First-principles data

dipolar dissociation (DD) channel e⁻ + FeH(CO)4 → H⁻ + [Fe(CO)4]⁺ + e⁻ (gas phase) by B2GP-PLYP-D3(BJ)//ωB97X-D3(BJ) (remark: not checked against measurements; a ground state's spin is unsure) => thermochemical threshold energy at 0 K 10.14 eV
clean TiN(100), bis(ethylcyclopentadienyl)ruthenium adsorbed on a full inhibitor layer of trimethoxy(phenyl)silane (bound by SiPh(OMe)3 → SiC8H11O2* + CH3O*; 1.1 per nm²), 1.78 nm² supercell by transition-state theory on r2SCAN+rVV10 (remark: not checked against measurements; with estimated vibrations) => Arrhenius activation energy of molecular desorption (250 °C) 0.93 eV, log10 of the prefactor of molecular desorption in s⁻¹ (250 °C) 18.2, log10 of the rate constant of molecular desorption in s⁻¹ (150 °C) 7.2, log10 of the rate constant of molecular desorption in s⁻¹ (250 °C) 9.3, log10 of the rate constant of molecular desorption in s⁻¹ (350 °C) 10.7
bare W(110) slab, reaction SiH3(NSi2H6) → SiH2(NSi2H6)* + H*, 1.13 nm² supercell by optB88-vdW//r2SCAN+rVV10 (remark: not checked against measurements) => reaction energy (from the separated reactants to the adsorbed products) -5.75 eV
an isolated pair of neutral Mo and Ag atoms, lowest electronic state found, relative to the separate atoms by scalar-relativistic ωB97M-V (remark: not checked against measurements) => interaction energy (2.2 Å apart) -0.022 eV, interaction energy (2.4 Å apart) -0.941 eV
antipolar orthorhombic Pbca ZrO2 with cation fractions of 3.12% calcium and 6.25% tantalum, stress-free, Zr29Ta2CaO64 SQS supercell, one configuration by PBEsol (remark: not checked against measurements) => energy relative to the polar Pca21 phase -11.6 meV per formula unit
the gas-phase dissociative ionization e⁻ + Si(NMe2)2(OH) → Si(NMe2)2⁺ + OH + 2 e⁻ by ωB97M-V//ωB97X-D3(BJ) (remark: not checked against measurements) => thermochemical threshold energy at 0 K 10.88 eV
SF6 adsorbed at the bare (10-10) facet of GaN, coverage 1.01 × 10¹⁴ cm⁻², molecular state by rev-vdW-DF2//r2SCAN+rVV10 (remark: not checked against measurements; at best metastable, as a reacted form is lower in r2SCAN+rVV10) => adsorption energy (negative if bound) -0.22 eV
Sn replacing one Rh atom at a depth of 0.5 Å in Si-terminated RhSi(011) (MnP structure), lattice parameters b < a < c, Sn moves off the lattice site on relaxation by RPBE on rescaled rev-vdW-DF2 geometries (remark: the same calculation in rev-vdW-DF2 missed its lab check on pure metals) => substitution energy (Sn taken from solid α-Sn, Rh returned to solid Rh) 1.41 eV